When a neutral interstitial hydrogen atom in NbNi₁₄Zn in P4/mmm (32-atom supercell, referenced to the pure elements) is calculated with DFT-r2SCAN, the formation energy is 0.01 eV. When the neutral palladium vacancy in Nb₃Pd in Pm3̄n (32-atom host supercell, Nb-rich regime) is calculated with DFT-PBEsol, the formation energy is 3.12 eV. When the neutral nickel vacancy in LaNiAgSi₂ in P4/nmm (30-atom supercell, referenced to the pure elements) is calculated with r²SCAN+rVV10, the formation energy is 2.31 eV. When a neutral Sc vacancy in ScInGa2N4 in R-3m (32-atom cell, from the pure elements) is calculated with r²SCAN-L (remark: doubtful: it includes the strain energy of another functional's geometry), the formation energy is 8.30 eV. We ran DFT-r2SCAN on the neutral zirconium vacancy in ZrTa₃C₄ in R3̄m (32-atom supercell, referenced to the pure elements) and found that its formation energy is 5.82 eV. We ran DFT-PBEsol on the neutral cadmium vacancy (site 3 of 3) in ordered Mg₀.₂₅Cd₀.₇₅S₀.₇₅Se₀.₂₅ in P3m1 (32-atom supercell, referenced to the pure elements) and found that its formation energy is 3.41 eV. When a neutral Ga interstitial in CaGa2Al in Pnma (32-atom cell, from the pure elements) is calculated with optPBE-vdW (remark: doubtful: it includes the strain energy of another functional's geometry), the formation energy is 0.95 eV. When the neutral calcium vacancy in NaCaCrH₆ in F4̄3m (36-atom supercell, referenced to the pure elements) is calculated with vdW-DF (remark: doubtful: it includes the strain energy of another functional's geometry), the formation energy is 5.90 eV. We ran PET-MAD-S 1.6 (machine-learned potential) on the neutral selenium vacancy (next to 2 Ga) in ordered In₀.₅Ga₀.₃₇₅Al₀.₁₂₅Se in P4̄2m (32-atom supercell, referenced to the pure elements) and found that its formation energy is 2.15 eV. We ran r²SCAN+D3(BJ) on the neutral sulfur vacancy (site 2 of 2) in ordered CdS₀.₆Se₀.₄ in C2 (30-atom supercell, referenced to the pure elements) and found that its formation energy is 3.13 eV. We ran MACE-MPA-0 (machine-learned potential) on the neutral tantalum vacancy in GaTaO₄ in Pnc2 (24-atom supercell, referenced to the pure elements) and found that its formation energy is 16.74 eV. When a neutral interstitial nitrogen atom in Mg₆Pd₅Sn in C2/m (24-atom supercell, referenced to the pure elements) is calculated with rev-vdW-DF2 (remark: doubtful: it includes the strain energy of another functional's geometry), the formation energy is 0.62 eV. We ran DFT-HSE06 on a neutral Al-on-Mg antisite in Mg3Al2Se6 in R3 (33-atom cell, from the pure elements) (remark: doubtful: it includes the strain energy of another functional's geometry) and found that its formation energy is 2.48 eV. When the neutral chlorine vacancy in a sheet of CaOCl (24-atom supercell, referenced to the pure elements) is calculated with r²SCAN+D3(BJ)-ATM (remark: doubtful: it includes the strain energy of another functional's geometry), the formation energy is 2.76 eV. We ran MACE-MPA-0 (machine-learned potential) on the neutral cobalt vacancy in MoCoNi₂ in I4/mmm (36-atom supercell, referenced to the pure elements) and found that its formation energy is 1.25 eV. We ran DFT (LDA) on the neutral oxygen vacancy (site 4 of 7) in MgCd₂Zn₄O₇ in Cm (42-atom supercell, referenced to the pure elements) (remark: doubtful: it includes the strain energy of another functional's geometry) and found that its formation energy is 3.92 eV. We ran TM on the neutral gold vacancy in BaAu₂O₂ in I4₁/amd (30-atom supercell, referenced to the pure elements) (remark: doubtful: it includes the strain energy of another functional's geometry) and found that its formation energy is 0.93 eV. When the neutral indium vacancy (site 4 of 7) in ordered In₀.₈₇₅Ga₀.₁₂₅Se₀.₇₅S₀.₂₅ in P1 (32-atom supercell, referenced to the pure elements) is calculated with rVV10, the formation energy is 2.17 eV. When a neutral interstitial oxygen atom in Ti₂FeIr in Fm3̄m (32-atom supercell, referenced to the pure elements) is calculated with BEEF-vdW (remark: doubtful: it includes the strain energy of another functional's geometry), the formation energy is -2.09 eV. We ran rVV10 on the neutral selenium vacancy (site 3 of 5) in ordered In₀.₈₇₅Ga₀.₁₂₅Te₀.₃₇₅Se₀.₆₂₅ in P3m1 (48-atom supercell, referenced to the pure elements) and found that its formation energy is 2.19 eV. We ran DFT-PBEsol on a neutral O vacancy in Ra2MgMoO6 in Fm-3m (30-atom cell, from the pure elements) and found that its formation energy is 5.38 eV. We ran BLYP on a neutral Ru vacancy in TaRuCoZn in F-43m (32-atom cell, from the pure elements) (remark: doubtful: it includes the strain energy of another functional's geometry) and found that its formation energy is 0.65 eV. When a neutral Al vacancy (site 2 of 4) in YZr3Al8 in P3m1 (36-atom cell, from the pure elements) is calculated with DFT-r2SCAN, the formation energy is 2.60 eV. We ran SevenNet-l3i5 (machine-learned potential) on a neutral palladium-on-gold antisite defect in Pd₂AuBi₄ in R3̄m (28-atom supercell, referenced to the pure elements) and found that its formation energy is -0.42 eV.